DFT results

crystal & symmetry & system & method & remark & base-10 logarithm of the number of vacancies per host atom needed to bind half of the oxygen atoms at 100 °C & base-10 logarithm of the number of vacancies per host atom needed to bind half of the oxygen atoms at 400 °C & base-10 logarithm of the number of vacancies per host atom needed to bind half of the oxygen atoms at 800 °C \\
\hline
Ir & Fm$\bar{3}$m & vacancy-trapped oxygen & r²SCAN+rVV10 on rescaled r²SCAN geometries & not checked against measurements & -29.6 & -16.8 & -10.9 \\
Ni$_3$Al & Pm$\bar{3}$m & oxygen trapped by the nickel vacancy & PBEsol on rescaled r²SCAN geometries & not checked against measurements; run without spin, though r2SCAN would give the crystal moments & -19.0 & -10.8 & -7.0 \\